Computed values

[DFT (r2SCAN)] an O vacancy with added N near the interface of amorphous SiO2 on amorphous InGaZnO4 (model 2), 1.2 Å into the amorphous InGaZnO4 from interface 1 (remark: one site in one model; a metastable level in HSE06; the glass itself may hold the carrier; the same calculation in HSE06 missed its lab check): thermodynamic charge-state transition energy (+2/+1) measured from the valence band top of amorphous InGaZnO4 = 0.16 eV
[HISS] substitutional nitrogen (N_O) with additional hydrogen near the a-Al2O3/a-InGaZnO4 heterointerface, 2.7 Å deep in a-InGaZnO4, measured from interface 2 (remark: one site in one model; includes a wider rearrangement of the stack; an unsure charge correction; its depth differs with its charge; the same calculation in HSE06 missed its lab check): thermodynamic charge-state transition energy (+4/+3) measured from the valence band top of amorphous InGaZnO4 = 1.60 eV, thermodynamic charge-state transition energy (+3/0) measured from the valence band top of amorphous InGaZnO4 = 2.54 eV
[DFT (r2SCAN)] near-interfacial V_O in an amorphous HfO2/InGaZnO4 bilayer, both layers amorphous, mixed Hf/In/Zn coordination (1/1/1), 0.7 Å inside a-InGaZnO4 from interface 1 (remark: one site in one model; one charge is only metastable; the glass itself may hold the carrier; a nearby site is lower; a lower state of another sort isn't counted; a lower structure may be missing; the same calculation in HSE06 missed its lab check): thermodynamic charge-state transition energy (+2/+1) measured from the valence band top of amorphous InGaZnO4 = 1.77 eV, thermodynamic charge-state transition energy (+2/0) measured from the valence band top of amorphous InGaZnO4 = 1.57 eV